Task: estimate the rev-vdW-DF2//r2SCAN+rVV10 result for a neutral Ge atom on Ga's site in clean β2(2×4)-reconstructed GaAs(001) (2.55 nm² supercell) (remark: r2SCAN+rVV10 missed its lab check; includes a rearrangement of the surface).
Answer: E_seg(L6→L2, fourfold), negative for favourable segregation -0.27 eV and segregation energy from layer 6 to layer 4, negative if favorable -0.15 eV